Calculated properties

With HSE06-D3(BJ)//r2SCAN+rVV10, we obtain for the reaction PH2C(CH3)3(g) → PHC(CH3)3* + H* (dissociative adsorption) at neighbouring atoms of two dimers in one row (bare Si and bare Si) on otherwise H-terminated Si(001)-(2×1) (A = 2.36 nm² per surface cell) (remark: not checked against measurements) a reactant adsorption energy (negative if bound) of -1.76 eV and a ΔE$_{rxn}$ from the separated reactants to the product of -2.84 eV.
With HSE06-D3(BJ)//r2SCAN+rVV10, we obtain for the reaction O-H* + SiH3(NSi2H6) → O-SiH3* + disilazane (first ligand exchange) on silanol-terminated SiO$_{2}$(101) in the α-cristobalite structure, α$_{OH}$ = 4.9 OH/nm² (single silanols only) (A = 1.63 nm² per surface cell) (remark: not checked against measurements) a reactant adsorption energy (negative if bound) of -0.65 eV, a reaction energy from separated reactants to separated products of -0.53 eV, a product-complex energy relative to the separated reactants (products adsorbed, not yet desorbed) of -1.04 eV and an energy required to desorb the gaseous product of 0.52 eV.